DFT results

With PET-OMAD-S (machine-learned potential), we obtain for Lu₃SeS₂ (P-3m1) an elastic constant C44 of 54.26 GPa, a Poisson's ratio (Hill average) of 0.348, a longitudinal speed of sound in a polycrystal of 3.619 km/s, a transverse speed of sound in a polycrystal of 1.746 km/s and an elastic Debye temperature of 215.4 K.

With PET-MAD-S 1.6 (machine-learned potential), we obtain for Sr₂Rh₃Zn (R-3m) an elastic constant C44 of 30.23 GPa, a Poisson's ratio (Hill average) of 0.329, a longitudinal speed of sound in a polycrystal of 4.297 km/s, a transverse speed of sound in a polycrystal of 2.170 km/s and an elastic Debye temperature of 271.4 K.

Calculations on InGa₃P₂Sb₂ (P-4m2) with GGA-PBEsol yield an elastic constant C44 of 37.43 GPa, a Poisson's ratio (Hill average) of 0.280, a Vickers hardness (empirical estimate) of 4.738 GPa, a longitudinal speed of sound in a polycrystal of 4.462 km/s, a transverse speed of sound in a polycrystal of 2.468 km/s and an elastic Debye temperature of 278.6 K.

Calculations on Ni2InSb (P-6m2) with PET-OMat-S (machine-learned potential) yield an elastic constant C44 of 63.76 GPa, a Poisson's ratio (Hill average) of 0.345, a longitudinal speed of sound in a polycrystal of 4.313 km/s, a transverse speed of sound in a polycrystal of 2.096 km/s and an elastic Debye temperature of 270.4 K.

With HSE, we obtain for ZrPtPdIn (F-43m) an elastic constant C44 of 64.33 GPa and a Poisson's ratio (Hill average) of 0.393.

With GGA-PBEsol, we obtain for Sr₂AuP (Fm-3m) an elastic constant C44 of 24.30 GPa, a Poisson's ratio (Hill average) of 0.249, a longitudinal speed of sound in a polycrystal of 3.730 km/s, a transverse speed of sound in a polycrystal of 2.157 km/s and an elastic Debye temperature of 242.6 K.

Calculations on NaLuSb₂O₆ (R3) with SevenNet-l3i5 (machine-learned potential) yield an elastic constant C44 of 29.32 GPa, a Poisson's ratio (Hill average) of 0.231, a longitudinal speed of sound in a polycrystal of 4.012 km/s, a transverse speed of sound in a polycrystal of 2.372 km/s and an elastic Debye temperature of 320.7 K.

Calculations on Cs2SiClBr5 (I4mm) with PET-OMAD-S+D3(BJ) (machine-learned potential) yield an elastic constant C44 of 12.26 GPa, a Poisson's ratio (Hill average) of 0.255, a longitudinal speed of sound in a polycrystal of 2.518 km/s, a transverse speed of sound in a polycrystal of 1.443 km/s and an elastic Debye temperature of 154.2 K.

Calculations on B₅N₂P₂As (I-4m2) with MACE-MPA-0 (machine-learned potential) yield an elastic constant C44 of 143.8 GPa, a Poisson's ratio (Hill average) of 0.266, a Vickers hardness (empirical estimate) of 15.96 GPa, a longitudinal speed of sound in a polycrystal of 9.419 km/s, a transverse speed of sound in a polycrystal of 5.322 km/s and an elastic Debye temperature of 825.1 K.

Calculations on RbNa5P2 (P3m1) with GGA-PBEsol yield an elastic constant C44 of 9.08 GPa, a Poisson's ratio (Hill average) of 0.253, a longitudinal speed of sound in a polycrystal of 3.923 km/s, a transverse speed of sound in a polycrystal of 2.256 km/s and an elastic Debye temperature of 250.1 K.

With PET-OMat-S (machine-learned potential), we obtain for HfCoGe₂ (P4/nmm) an elastic constant C44 of 94.53 GPa, a Poisson's ratio (Hill average) of 0.256, a longitudinal speed of sound in a polycrystal of 4.833 km/s, a transverse speed of sound in a polycrystal of 2.768 km/s and an elastic Debye temperature of 364.1 K.

Calculations on Zr₃NbC₂N₂ (P-6m2) with PET-OMAD-S (machine-learned potential) yield an elastic constant C44 of 132.1 GPa, a Poisson's ratio (Hill average) of 0.240, a longitudinal speed of sound in a polycrystal of 7.660 km/s, a transverse speed of sound in a polycrystal of 4.478 km/s and an elastic Debye temperature of 650.3 K.